At the DFT (LDA) level, Zn3HgS3Te (Pmm2) shows a volume of 22.3 Å³ per atom.
According to TM, CaYPd4Ga2 (P-6m2) has a density of states within about 0.2 eV of the Fermi level of 0.523 states/eV per atom.
According to PET-OMAD-S (machine-learned potential), Cs5K3S2Se2 (Cm) has a transverse speed of sound in a polycrystal of 1.256 km/s and an elastic Debye temperature of 121.5 K.
According to CAM-B3LYP+SOC, cadmium orthosilicate (I-42d) has a volume of 13.9 Å³ per atom.